Simulation summary

We ran transition-state theory on r²SCAN+rVV10 on the reaction RuCp2 → C10H9Ru* + H* (by C-H scission; RuCp2 = bis(cyclopentadienyl)ruthenium) at a full inhibitor layer of bis(dimethylamino)dimethylsilane (bound by SiMe2(NMe2)2 → SiC6H17N2* + ½ H2; 1.9 per nm²), less one molecule per cell, on clean ruthenium (0001) surface (A = 1.57 nm², P = 10 Pa) (remark: not checked against measurements; from a constrained structure, not a true saddle; the top may be a constrained point on the way into the layer; with estimated vibrations) and found that its kB T² d ln k/dT for the reaction from the adsorbed state at 250 °C is 0.18 eV, its log10(A / s⁻¹) for the reaction from the adsorbed state at 250 °C is 12.3, its base-10 logarithm of the unimolecular rate constant from the adsorbed state in s⁻¹ at 250 °C is 10.5, its base-10 logarithm of the reverse rate coefficient in s⁻¹ at 250 °C is 2.0 and its log10 of the probability of reaction per gas-surface collision at 250 °C is 0.0.

When the reaction N-H* + Ru(EtCp)2 → N-Ru(EtCp)* + EtCpH (Ru(EtCp)2 = bis(ethylcyclopentadienyl)ruthenium) at a full inhibitor layer of acetylacetone (enol) (bound by Hacac + NH2* → C5H7O2* + NH3; 3.4 per nm²) on amorphous Si3N4 with 4.3 NH2 and 4.3 NH per 100 Å² of surface (A = 1.16 nm², P = 10 Pa) is calculated with transition-state theory on r²SCAN+rVV10 (remark: not checked against measurements; from a constrained structure, not a true saddle; its edge-sharing tetrahedra may be unusually reactive; one patch of a glass that a learned potential made; the slab has a lower form; with estimated vibrations), the kB T² d ln k/dT for the reaction from the adsorbed state at 250 °C is 6.34 eV, the log10(A / s⁻¹) for the reaction from the adsorbed state at 250 °C is 12.9, the base-10 logarithm of the unimolecular rate constant from the adsorbed state in s⁻¹ at 250 °C is -48.1 and the log10 of the probability of reaction per gas-surface collision at 250 °C is -60.1.

We ran transition-state theory on r²SCAN+rVV10 on the reaction SiMe2(nBu)(NMe2) → C8H20NSi* + H* (by C-H scission, on the surface's metal atoms; SiMe2(nBu)(NMe2) = butyl(dimethylamino)dimethylsilane) on pristine TiN(100) (A = 1.16 nm², P = 10 Pa) (remark: this method missed its lab check on sticking probabilities; crowded by its periodic images) and found that its kB T² d ln k/dT for the reaction from the adsorbed state at 250 °C is 1.37 eV, its log10(A / s⁻¹) for the reaction from the adsorbed state at 250 °C is 12.3, its base-10 logarithm of the unimolecular rate constant from the adsorbed state in s⁻¹ at 250 °C is -0.9, its base-10 logarithm of the reverse rate coefficient in s⁻¹ at 250 °C is 0.3 and its log10 of the probability of reaction per gas-surface collision at 250 °C is -7.4.

When the reaction O-H* + MoO2Cl2 → O-MoO2Cl* + HCl at a full inhibitor layer of benzotriazole (bound by benzotriazole + OH* → C6H4N3* + H2O; 2.1 per nm²), less one molecule per cell, on a-SiO2 with a surface OH coverage of 4.1 per nm² (A = 1.45 nm², P = 10 Pa) is calculated with transition-state theory on r²SCAN+rVV10 (remark: not checked against measurements; one patch of a glass that a learned potential made; the reference layer relaxed to a lower form; the slab has a lower form; with estimated vibrations), the kB T² d ln k/dT for the reaction from the adsorbed state at 400 °C is 1.08 eV, the log10(A / s⁻¹) for the reaction from the adsorbed state at 400 °C is 13.2, the base-10 logarithm of the unimolecular rate constant from the adsorbed state in s⁻¹ at 400 °C is 5.1, the base-10 logarithm of the reverse rate coefficient in s⁻¹ at 400 °C is 10.8, the kB T² d ln k_des/dT for the gaseous product at 400 °C is 0.33 eV and the lg(A/s⁻¹), desorption of the gaseous product, T = 400 °C is 15.2.

We ran transition-state theory on rev-vdW-DF2//r²SCAN+rVV10 on the reaction O-H* + AlMe2(OiPr) → O-AlMe(OiPr)* + CH4 (AlMe2(OiPr) = isopropoxodimethylaluminium) at a full inhibitor layer of bis(dimethylamino)dimethylsilane (bound by SiMe2(NMe2)2 + H* → SiC4H12N* + C2H7N; 1.8 per nm²) on amorphous Al2O3 with 7.2 OH per nm² (1.11 nm² cell, gas at 10 Pa) (remark: not checked against measurements; one patch of a glass that a learned potential made; the slab has a lower form; with estimated vibrations) and found that its kB T² d ln k/dT for the reaction from the adsorbed state at 250 °C is 0.96 eV, its base-10 logarithm of the unimolecular rate constant from the adsorbed state in s⁻¹ at 250 °C is 3.8, its base-10 logarithm of the reverse rate coefficient in s⁻¹ at 250 °C is -4.4 and its log10 of the probability of reaction per gas-surface collision at 250 °C is -1.7.

When the reaction MoCl5 → MoCl4* + Cl* at a full inhibitor layer of iodoethane (bound by EtI → C2H4* + I* + ½ H2; 2.7 per nm²), less one molecule per cell, on bare W(110) (1.48 nm² cell, gas at 10 Pa) is calculated with transition-state theory on r²SCAN+rVV10 (remark: not checked against measurements; an unconfirmed saddle; the inhibitors move aside, over an unknown barrier; the reference layer relaxed to a lower form; with estimated vibrations), the kB T² d ln k/dT for the reaction from the adsorbed state at 400 °C is 0.35 eV, the log10(A / s⁻¹) for the reaction from the adsorbed state at 400 °C is 13.2, the base-10 logarithm of the unimolecular rate constant from the adsorbed state in s⁻¹ at 400 °C is 10.6, the base-10 logarithm of the reverse rate coefficient in s⁻¹ at 400 °C is 11.0 and the log10 of the gross forward rate per site in s⁻¹ at 400 °C, not corrected for the reverse reaction is 4.1.

When the reaction Ta(NMe2)5 → C10H29N5Ta* + H* (by C-H scission; Ta(NMe2)5 = pentakis(dimethylamido)tantalum) at a full inhibitor layer of acetylacetone (enol) (bound by Hacac → C5H7O2* + ½ H2; 2.7 per nm²), less one molecule per cell, on bare Cu(111) (1.48 nm² cell, gas at 10 Pa) is calculated with transition-state theory on optB88-vdW//r²SCAN+rVV10 (remark: not checked against measurements; an unconfirmed saddle; the inhibitors move aside, over an unknown barrier; with estimated vibrations), the kB T² d ln k/dT for the reaction from the adsorbed state at 250 °C is 0.48 eV, the base-10 logarithm of the unimolecular rate constant from the adsorbed state in s⁻¹ at 250 °C is 9.5 and the log10 of the probability of reaction per gas-surface collision at 250 °C is -0.2.

We ran transition-state theory on HSE06-D3(BJ)//r²SCAN+rVV10 on the reaction O-H* + Hf(NMe2)4 → O-Hf(NMe2)3* + HNMe2 (Hf(NMe2)4 = tetrakis(dimethylamido)hafnium) at a full inhibitor layer of trichloro(propyl)silane (bound by Si(nPr)Cl3 + H* → SiC3H7Cl2* + HCl; 2.5 per nm²), less one molecule per cell, on a-HfO2 with a surface OH coverage of 6.7 per nm² (A = 1.19 nm², P = 10 Pa) (remark: not checked against measurements; a surface atom is drawn up, over an unknown barrier; from a constrained structure, not a true saddle; one patch of a glass that a learned potential made; the top may be a constrained point on the way into the layer; with estimated vibrations) and found that its kB T² d ln k/dT for the reaction from the adsorbed state at 250 °C is 1.27 eV, its base-10 logarithm of the unimolecular rate constant from the adsorbed state in s⁻¹ at 250 °C is -2.3, its base-10 logarithm of the reverse rate coefficient in s⁻¹ at 250 °C is 3.0 and its log10 of the probability of reaction per gas-surface collision at 250 °C is -11.5.